First-principles data

Calculations on a Pd dopant on a Si site in zinc-blende Ge0.5Si0.5 with r2SCAN with HSE06 band edges (remark: less sure for a partly filled d or f shell) yield an ε(+1/0) − Ev of 0.27 eV and an Ec − ε(+1/0) of 0.82 eV.
With r2SCAN, we obtain for a C interstitial in 3C-SiC (total magnetic moment 0 μB for q = +2 and 1 μB for q = +1) (remark: this method missed its lab check) an ε(+2/+1) − Ev of 0.70 eV and an Ec − ε(+2/+1) of 1.02 eV.
With HSE06, we obtain for W on Al's site in InAlP2 (P-4m2) (remark: spin-orbit coupling matters here, and is left out; less sure for a partly filled d or f shell) an ε(+1/0) − Ev of 1.28 eV, an Ec − ε(+1/0) of 0.99 eV, an ε(0/-1) − Ev of 1.84 eV and an Ec − ε(0/-1) of 0.43 eV.
With r2SCAN, we obtain for S on O's site in HfZrO4 (Pc) (on the O site with 1 Hf + 2 Zr neighbours at a mean 2.11 Å, net spin 0 μB at charge 0 and 1 μB at charge -1, in a metastable form at charge 0) (remark: this method missed its lab check) an ε(0/-1) − Ev of 4.42 eV and an Ec − ε(0/-1) of 0.04 eV.
Calculations on C on Se's site in monoclinic As2Se3 (P21/c) (on the 4e site with 2 As neighbours at a mean 2.41 Å) with r2SCAN+rVV10 with HSE06 band edges (remark: a lower state may be missing; a charge may not be stable) yield an ε(+2/0) − Ev of 0.14 eV and an Ec − ε(+2/0) of 1.85 eV.
With HSE06, we obtain for Ge on Y's site in cubic Y2O3 (Ia-3) (on the Y site with 6 O neighbours at a mean 2.28 Å, net spin 0 μB at charge -1 and 1 μB at charge -2, in a metastable form at charge -1) an ε(-1/-2) − Ev of 4.95 eV and an Ec − ε(-1/-2) of 0.71 eV.
With HSE06, we obtain for an Au dopant on a W site in 2H-WS2 (#194) (remark: spin-orbit coupling matters here, and is left out; less sure for a partly filled d or f shell; a charge may not be stable) an ε(+1/0) − Ev of 0.11 eV and an Ec − ε(+1/0) of 1.48 eV.
Calculations on isolated Ti adatom on an unsupported TiS3 monolayer with r2SCAN+rVV10 (remark: depends on the cell's size; such values missed their lab check) yield an ε(+2/+1) − Ev of -0.37 eV, an Ec − ε(+2/+1) of 0.89 eV and a defect level ε(+2/+1) with respect to the vacuum level of -5.96 eV.
With dielectric-dependent range-separated hybrid r2SCAN, we obtain for isolated Cl adatom on an unsupported GaTe monolayer (remark: such values missed their lab check) an ε(+1/0) − Ev of 0.85 eV, an Ec − ε(+1/0) of 1.98 eV, a defect level ε(+1/0) with respect to the vacuum level of -5.23 eV, an ε(0/-1) − Ev of 1.47 eV, an Ec − ε(0/-1) of 1.37 eV and a defect level ε(0/-1) with respect to the vacuum level of -4.62 eV.
Calculations on a single Sn atom inserted into the a-Si:H network at 10 at.% H (mean over the most stable site of each cell) with HSE06 on r2SCAN geometries (remark: not checked against measurements; a learned potential made the glass; a charge between them is left out, as it didn't stay on the guest) yield an ε(+2/0) − Ev of 0.43 eV.
Calculations on interstitial W in rhombohedral Sb2Te3 (R-3m) with HSE06 (remark: an unsure finite-size correction; a lower state may be missing; spin-orbit coupling matters here, and is left out; less sure for a partly filled d or f shell; a charge may not be stable; this method missed its lab check) yield an ε(+2/0) − Ev of 0.13 eV and an Ec − ε(+2/0) of 0.34 eV.
Calculations on Br on F's site in rutile MgF2 (P42/mnm) with G0W0@r2SCAN + r2SCAN relaxation energies (remark: an unsure finite-size correction; the carriers may be the host's own; a charge may not be stable; the host's gap may be too narrow; not converged with the cell's size; not checked against measurements) yield an ε(+4/+3) − Ev of 2.05 eV and an ε(+3/+2) − Ev of 1.83 eV.
With r2SCAN, we obtain for F on O's site next to a vacancy of Ga in β-Ga2O3 (C2/m) (on the Ga site with 4 O neighbours at a mean 1.84 Å and the O site with 3 Ga neighbours at a mean 1.91 Å, net spin 1 μB at charge -1 and 0 μB at charge -2, in a metastable form at charge -1) (remark: this method missed its lab check) an ε(-1/-2) − Ev of 0.78 eV and an Ec − ε(-1/-2) of 2.24 eV.
Calculations on a Ca dopant on an Al site paired with a Si dopant on an Al site in wurtzite AlN (lowest formation energy configuration for each q) with r2SCAN (remark: not checked against measurements) yield an ε(+1/0) − Ev of 0.24 eV, a pressure derivative of the (+1/0) level position above the valence-band maximum of 1 meV/GPa and a shift per unit pressure of the (+1/0) trap depth measured from the conduction band edge, EC − ET of 41 meV/GPa.
Calculations on Cl on N's site beside a vacancy of N in free-standing monolayer h-BN with r2SCAN+rVV10 (remark: such values missed their lab check) yield an ε(+2/+1) − Ev of -1.84 eV, a defect level ε(+2/+1) with respect to the vacuum level of -7.88 eV, an ε(+1/0) − Ev of 0.80 eV, a defect level ε(+1/0) with respect to the vacuum level of -5.24 eV, an ε(0/-1) − Ev of 3.17 eV and a defect level ε(0/-1) with respect to the vacuum level of -2.88 eV.
With HSE06, we obtain for interstitial P in As1 Ge1 Se1 (#52) (remark: a lower state may be missing; the guest may have taken a host atom's site; this method missed its lab check) an ε(+2/+1) − Ev of 0.47 eV.
Calculations on a Re dopant on a Pb site in orthorhombic perovskite PbZrO3 (#55) (at the 4h position with 8 O nearest neighbours, average bond length 2.73 Å) with HSE06 (remark: spin-orbit coupling matters here, and is left out; less sure for a partly filled d or f shell; the host's gap is unsure) yield an ε(+4/+3) − Ev of 1.88 eV, an Ec − ε(+4/+3) of 2.04 eV, an ε(+3/+2) − Ev of 2.13 eV, an Ec − ε(+3/+2) of 1.80 eV, an ε(+2/0) − Ev of 2.41 eV and an Ec − ε(+2/0) of 1.51 eV.
With G0W0@r2SCAN + r2SCAN+rVV10 relaxation energies, we obtain for a Bi dopant on a Zn site in zinc-blende ZnTe (remark: spin-orbit coupling matters here, and is left out; not converged with the cell's size; not checked against measurements) an ε(+1/0) − Ev of 1.69 eV and an ε(0/-1) − Ev of 1.98 eV.
With HSE06 on r2SCAN geometries, we obtain for an extra La atom in amorphous MgSiO3 (mean over cells' lowest sites) (remark: not checked against measurements; a learned potential made the glass; a charge between them is left out, as it didn't stay on the guest) an ε(+3/+1) − Ev of 4.26 eV.
Calculations on a Re dopant on an Al site in Al7 B1 N8 (#8) (atomically ordered alloy, substitution at the 4b Wyckoff site, 4 neighbouring N atoms, average site–N distance 1.90 Å) with G0W0@r2SCAN + r2SCAN relaxation energies (remark: spin-orbit coupling matters here, and is left out; less sure for a partly filled d or f shell; an unsure finite-size correction; the host's gap may be too narrow; not converged with the cell's size; not checked against measurements) yield an ε(+4/+3) − Ev of 0.81 eV.
Calculations on S-site Si in free-standing 1T-ZrS2 single layer with dielectric-dependent range-separated hybrid r2SCAN (remark: a shallow level, mostly set by the cell's size; depends on the cell's size; a charge is only barely stable; such values missed their lab check) yield an ε(+2/+1) − Ev of 1.92 eV, an Ec − ε(+2/+1) of 0.94 eV and a defect level ε(+2/+1) with respect to the vacuum level of -5.59 eV.
With r2SCAN+rVV10, we obtain for Mo_int inside the layer in free-standing MoSi2N4 monolayer (remark: such values missed their lab check) an ε(+2/+1) − Ev of -0.40 eV, an Ec − ε(+2/+1) of 2.31 eV and a defect level ε(+2/+1) with respect to the vacuum level of -5.88 eV.
With r2SCAN, we obtain for Be on Ga's site next to a vacancy of Ga in zinc-blende GaAs (F-43m) (net spin 3 μB at charge -1 and 2 μB at charge -2, in a metastable form at charge -1) (remark: the spin is unsure; the pair isn't bound at some charges; this method missed its lab check) an ε(-1/-2) − Ev of 0.19 eV and an Ec − ε(-1/-2) of 0.77 eV.
Calculations on interstitial Pd in tetragonal BaTiO3 with HSE06 (remark: the perfect host is probably unstable at 0 K; a lower state may be missing; less sure for a partly filled d or f shell; a charge may not be stable; the host's gap is unsure; this method missed its lab check) yield an ε(+3/+2) − Ev of 0.11 eV and an Ec − ε(+3/+2) of 3.23 eV.